At the HSE06 on r²SCAN geometries level, a Ga atom (with a share of the trapped electrons; neighbours O at 1.93, 1.94 and 2.05 Å; nearest metal Zn at 2.70 Å; 1.95 Å from the defect) at an O vacancy holding one H (charge -1; as H on metal; the missing O was bonded to 1 In, 2 Ga and 1 Zn; nearest metals Ga at 2.0 Å, Zn at 2.0 Å, Ga at 2.2 Å, In at 2.4 Å and Zn at 3.3 Å) in amorphous InGaZnO4 (remark: such values missed their lab check; a learned potential made the glass; it may ionize in a larger cell; metals trap two of the electrons, and in HSE06 such forms are almost never as stable as charge +1) shows a ⁷¹Ga QCC (C_Q) of 30.8 MHz and an asymmetry ηQ of the quadrupole coupling tensor of 0.41.